First-principles data

Task: estimate the PBEsol result for GaFe₂ (Cmmm, no. 65).
Answer: e-ph-limited resistivity at 300 K, minimised over current direction 12.14 μΩ·cm, average phonon-limited current spin polarization 69 %, unsigned mean current spin polarisation with phonon scattering alone 69 % and maximum spin polarization of the phonon-limited current over all directions 86 %

Q: What does PBEsol give for Ni₃Co₄Fe (I4/mmm, no. 139)?
A: The e-ph-limited resistivity at 300 K, minimised over current direction is 2.36 μΩ·cm, the average phonon-limited current spin polarization is 93 %, the unsigned mean current spin polarisation with phonon scattering alone is 93 % and the maximum spin polarization of the phonon-limited current over all directions is 95 %.

Task: estimate the PBEsol result for RuMoB₄ (Pmmn, no. 59).
Answer: e-ph-limited resistivity at 300 K, minimised over current direction 5.11 μΩ·cm, resistivity anisotropy ρ_max/ρ_min 6.86, phonon contribution to the electrical resistivity at 77 K (Ziman formula) 0.62 μΩ·cm, temperature coefficient of the phonon-limited resistivity at 300 K 0.477 % per K, Drude transport lifetime τ_tr at T = 300 K 23.9 fs and plasma frequency (PBEsol) 4.47 eV

Q: What does PBEsol give for Ni₄CoMn₄Li₃Si₄ (P4̄3m, no. 215)?
A: The e-ph-limited resistivity at 300 K, minimised over current direction is 20.61 μΩ·cm, the average phonon-limited current spin polarization is 93 %, the unsigned mean current spin polarisation with phonon scattering alone is 93 % and the maximum spin polarization of the phonon-limited current over all directions is 93 %.

Q: What does PBEsol give for Co₁₅Mn₂Y₂ (R3̄m, no. 166)?
A: The e-ph-limited resistivity at 300 K, minimised over current direction is 25.01 μΩ·cm, the average phonon-limited current spin polarization is 89 %, the unsigned mean current spin polarisation with phonon scattering alone is 89 % and the maximum spin polarization of the phonon-limited current over all directions is 90 %.

Q: What does PBEsol give for Mn₃Si (Pm3̄m, no. 221)?
A: The e-ph-limited resistivity at 300 K, minimised over current direction is 45.61 μΩ·cm, the average phonon-limited current spin polarization is -3 %, the unsigned mean current spin polarisation with phonon scattering alone is 3 % and the maximum spin polarization of the phonon-limited current over all directions is 73 %.

Task: estimate the r²SCAN result for Ir₂Tb₂Ge (C2/c, no. 15).
Answer: e-ph-limited resistivity at 300 K, minimised over current direction 75.95 μΩ·cm

Q: What does PBEsol give for Hg₂K (Imma, no. 74)?
A: The e-ph-limited resistivity at 300 K, minimised over current direction is 39.09 μΩ·cm, the resistivity anisotropy ρ_max/ρ_min is 1.33, the phonon contribution to the electrical resistivity at 77 K (Ziman formula) is 10.88 μΩ·cm, the temperature coefficient of the phonon-limited resistivity at 300 K is 0.335 % per K, the Drude transport lifetime τ_tr at T = 300 K is 5.7 fs and the plasma frequency (PBEsol) is 4.42 eV.

Task: estimate the r²SCAN result for GaTi₂C MAX phase (P6₃/mmc, no. 194) (spin-orbit: if heavy).
Answer: e-ph-limited resistivity at 300 K, minimised over current direction 10.72 μΩ·cm, resistivity anisotropy ρ_max/ρ_min 4.99, Ziman resistivity ρ_e-ph at T = 77 K (r²SCAN plus SOC correction, if any) 1.54 μΩ·cm, r2SCAN phonon-limited temperature coefficient of resistivity α at 300 K with any correction for spin-orbit coupling 0.419 % per K, r2SCAN Drude scattering time τ of electrons at 300 K, including any SOC correction 22.4 fs and r2SCAN plasma energy including any spin-orbit correction 3.87 eV

Task: estimate the PBEsol result for MoZr₄Ge₃ (P3̄1m, no. 162).
Answer: e-ph-limited resistivity at 300 K, minimised over current direction 62.60 μΩ·cm, resistivity anisotropy ρ_max/ρ_min 2.36, phonon contribution to the electrical resistivity at 77 K (Ziman formula) 15.62 μΩ·cm, temperature coefficient of the phonon-limited resistivity at 300 K 0.363 % per K, Drude transport lifetime τ_tr at T = 300 K 10.3 fs and plasma frequency (PBEsol) 2.17 eV

Q: What does r²SCAN give for AlB2-type YB2 (P6/mmm) (spin-orbit: if heavy)?
A: The e-ph-limited resistivity at 300 K, minimised over current direction is 14.10 μΩ·cm, the resistivity anisotropy ρ_max/ρ_min is 1.11, the Ziman resistivity ρ_e-ph at T = 77 K (r²SCAN plus SOC correction, if any) is 1.00 μΩ·cm, the r2SCAN phonon-limited temperature coefficient of resistivity α at 300 K with any correction for spin-orbit coupling is 0.481 % per K, the r2SCAN Drude scattering time τ of electrons at 300 K, including any SOC correction is 12.4 fs and the r2SCAN plasma energy including any spin-orbit correction is 5.21 eV.

Q: What does PBEsol give for TaBeB (P63/mmc)?
A: The e-ph-limited resistivity at 300 K, minimised over current direction is 9.56 μΩ·cm, the resistivity anisotropy ρ_max/ρ_min is 1.06, the phonon contribution to the electrical resistivity at 77 K (Ziman formula) is 1.03 μΩ·cm, the temperature coefficient of the phonon-limited resistivity at 300 K is 0.459 % per K, the Drude transport lifetime τ_tr at T = 300 K is 58.4 fs and the plasma frequency (PBEsol) is 2.91 eV.